CsCl-type cesium iodide in Pm-3m, cubic by r2SCANh => static dielectric constant 7 [experiment: static permittivity = 6.56 (CsCl structure, 300 K, 500 Hz to 20 MHz)]
triclinic thallium antimony sulfide by revPBE+D3 (remark: D3 may have made this false) => static dielectric constant 52 [experiment: static permittivity = 11.891 (300 K)]
LiFePO4 in Pnma by r2SCAN+D3, with HSE06's ε∞ (remark: D3 may have made this false) => static dielectric constant 8
chalcopyrite ZnSiAs2 in I-42d by DFT (LDA) => static dielectric constant 14